Computed values

DFT-r2SCAN run on silicon (Fd-3m, no. 227), S_i at the core of the undissociated screw dislocation, Burgers vector 1/2⟨110⟩, line along ⟨110⟩, core structure: glide set, reconstructed with a double period, one defect per 15.4 Å of line finished: shortest interatomic distance to S at the core in charge state 0 = 2.16 Å, net atomic charge of S at the dislocation core from Löwdin population analysis, charge state 0 = -0.27 e, lowest-energy site to core center distance (q = 0) = 0.1 Å, ΔV/V (Voronoi) of its most favorable site in the clean core (q = 0) = 4.7 %